Computed values

We ran DFT-PBEsol on the Ni-Au-Sn compound Ni3Au3Sn2 (Pm) (-0.5% isotropic strain within the (001) plane) and found that its lattice constant a is 5.466 Å, its lattice constant b is 4.208 Å, its lattice constant c is 5.544 Å, its density is 13.55 g/cm³, its mean distance to the nearest neighbour is 2.603 Å and its shortest distance from Sn to its first shell of neighbours is 2.539 Å.
When the Au-In-Sn compound Au3In4Sn2 (P-3m1) is calculated with DFT (r2SCAN), the lattice constant a is 4.654 Å, the lattice constant c is 11.62 Å, the density is 9.813 g/cm³, the mean distance to the nearest neighbour is 2.856 Å, the shortest distance from Sn to its first shell of neighbours is 2.873 Å and the longest distance from Sn to its first shell of neighbours is 2.880 Å.
When ordered Ga0.5Al0.5N (P3m1) (+0.8% isotropic strain within the (0001) plane) is calculated with DFT-PBEsol, the lattice constant a is 3.172 Å, the lattice constant c is 10.14 Å, the density is 4.688 g/cm³, the mean distance to the nearest neighbour is 1.917 Å, the shortest distance from Al to its first shell of neighbours is 1.900 Å and the longest distance from Al to its first shell of neighbours is 1.918 Å.
When ordered W0.5Mo0.5O2 (Cmmm) is calculated with DFT-PBE, the lattice constant a is 7.012 Å, the lattice constant b is 7.044 Å, the lattice constant c is 2.719 Å, the density is 8.503 g/cm³, the mean distance to the nearest neighbour is 1.979 Å and the shortest distance from W to its first shell of neighbours is 1.958 Å.